DFT-r2SCAN predicts that Al₃NiTa₂(022̄1) surface (#166) (non-spin-polarized) has a WF of 4.4 eV. DFT-r2SCAN gives SnBa₂SbO₆(111) surface (#225) a WF of 2.8 eV.